Calculated properties

* baddeleyite-type hafnium oxide, niobium–strontium complex (Nb<sub>Hf</sub>–Sr<sub>Hf</sub>), charge -2, spin 1/2, about C1 symmetry, nucleus: O with 1 Hf at 1.98 Å, 1 Nb at 1.99 Å and 1 Sr at 2.43 Å, 1.99 Å from the atom with the most spin: HSE06 (remark: the sign means little, as η is near 1) nuclear quadrupole coupling constant of ¹⁷O 2.07 MHz, asymmetry parameter of the electric-field-gradient (EFG) tensor 0.97
* baddeleyite (zirconia), aluminum–carbon complex (Al<sub>Zr</sub>–C<sub>O</sub>), charge 0, spin 1/2, on the O site with 3 Zr at a mean 2.09 Å, about C1 symmetry, nucleus: O with 4 Zr at 2.12 to 2.37 Å, 2.84 Å from the atom with the most spin: r²SCAN on HSE06 geometries (remark: this charge is never the stable one) nuclear quadrupole coupling constant of ¹⁷O -1.09 MHz, spin-up minus spin-down electron count in the atom's Voronoi cell 0.019 electrons
* θ-Al2O3 [C2/m], Ga on Al's site next to interstitial H, charge 0, spin 1/2, on the Al site with 4 O at a mean 1.77 Å, about C1 symmetry, nucleus: O with 1 H at 1.49 Å and 3 Al at 1.79 to 1.93 Å, 1.49 Å from the atom with the most spin: r²SCAN on HSE06 geometries (remark: this charge is never the stable one) nuclear quadrupole coupling constant of ¹⁷O 0.63 MHz, spin-up minus spin-down electron count in the atom's Voronoi cell 0.196 electrons